Computed values

tetragonal Zr3Se (I-4) by DFT-r2SCAN => mean atomic volume 20.8 Å3/atom
tetragonal La2Ag3InAl4 (P-4m2), neutral Ag-on-La antisite defect, 30-atom supercell by TM => DOS near EF (about ±0.4 eV) 0.438 states/eV per atom